Computed values

HfO4Sn (P2/c) | r²SCAN | shear modulus 88 GPa | Young's modulus 230 GPa
ZrSi2(010) (Cmcm)/LaCuO2(01-12) (R-3m) junction | r2SCAN+rVV10 (remark: this method failed a lab check: work of separation) | work of separation 1.61 J/m²
F-43m GaAs(110) on Im-3 IrP3(110) | r2SCAN+rVV10 with HSE06 band edges | valence offset (film less substrate) -0.904 eV | conduction offset (film less substrate) -0.293 eV
TaSi2(0001) (P6_422)/Sr2NI(0001) (R-3m) interface | r2SCAN+rVV10 with HSE06 band edges (remark: this method failed a lab check: a barrier's change between two metals on one substrate) | electron barrier 0.538 eV | hole barrier 2.26 eV
Bi2In4S9(001) (P2_1/m)/TbNiSb(110) (F-43m) heterojunction | r2SCAN+rVV10 with HSE06 band edges (remark: 4f levels left out) | valence offset (film less substrate) -1.49 eV | conduction offset (film less substrate) 0.372 eV
TiAl3(112) (I4/mmm)/GaP(110) (F-43m) interface | r2SCAN+rVV10 with HSE06 band edges (remark: this method failed a lab check: a barrier's change between two metals on one substrate) | electron barrier 1.12 eV | hole barrier 1.09 eV
NbN(100) (Fm-3m)/NaScO2(10-14) (R-3m) junction | r2SCAN+rVV10 (remark: this method failed a lab check: work of separation) | work of separation 2.53 J/m²
LaMoN3 (C2/c) | r2SCAN+rVV10 | work of adhesion to Cu(001) by r2SCAN+rVV10 1.16 J/m²
I-42d MgGeAs2(110) on P63/mmc InSe(0001) | r2SCAN+rVV10 with HSE06 band edges | valence offset (film less substrate) 0.384 eV | conduction offset (film less substrate) 0.776 eV
Re(0001) on N-ended Ta2N(11−21) (ε-Fe2N structure) | r2SCAN+rVV10 | work of separation 3.61 J/m² | work of adhesion (at most twice the metal's surface energy) 3.61 J/m² | contact angle 82.8 degrees | spacing 1.39 Å
BiVO4(010) (Pbcn)/Si(110) (Fd-3m) junction | r2SCAN+rVV10 | work of separation 1.71 J/m² | shortest distance across 1.68 Å | interface dipole 0.00877 eV
Ba2ZrO4(110) (I4/mmm)/InGaSb2(100) (P-4m2) [zincblende (110)] junction, lattice match 2 | r2SCAN+rVV10 | work of separation 0.795 J/m² | shortest distance across 1.88 Å | interface dipole -0.863 eV
LaSc0.5Al0.5O3/SrSn0.75Hf0.25O3 interface grown on Ba0.5Pb0.5Zr0.5Ge0.5O3(001) | a dielectric-dependent hybrid + spin-orbit coupling | hole barrier from the first layer into the second 0.612 eV | calculated first layer's gap 6.21 eV | calculated second layer's gap 5.40 eV
Zn0.5625Cd0.25Mg0.1875Te/CdTe0.125Se0.875 interface grown on GaSb(001) | HSE06 + spin-orbit coupling | electron barrier from the first layer into the second -1.16 eV | hole barrier from the first layer into the second 0.514 eV | calculated first layer's gap 1.88 eV | calculated second layer's gap 1.23 eV
GaAs/Ga0.5625Al0.4375As interface grown on GaAs(001) | HSE06 + spin-orbit coupling | electron barrier from the first layer into the second 0.358 eV | hole barrier from the first layer into the second 0.254 eV | calculated first layer's gap 1.30 eV | calculated second layer's gap 1.92 eV
RbNdSe2(10-14) (R-3m)/Te3SeO8(001) (P-1) heterojunction | r2SCAN+rVV10 with HSE06 band edges (remark: 4f levels left out) | valence offset (film less substrate) 1.93 eV | conduction offset (film less substrate) 0.524 eV